| Formula | Symmetry | Theory | Result |
|---|---|---|---|
| TlInPaBr6 (thallium indium protactinium bromide) | P-31c, no. 163 | r2SCAN+rVV10 | energy separation to the next valence band of the same spin 0.00 eV; energy spacing ΔE between the α- and β-spin valence-band tops 1.18 eV |
| C12H16CoN2O6 | C2/c, no. 15 | r2SCAN+rVV10 | energy separation to the next valence band of the same spin 0.07 eV |
| ReO2 (rhenium(IV) oxide) | Pbcn, no. 60 | r2SCAN | energy separation to the next valence band of the same spin 0.00 eV |
| Fe2SnBr6Cl2 | P-3, no. 147 | r2SCAN+U+rVV10 | energy separation to the next valence band of the same spin 0.70 eV |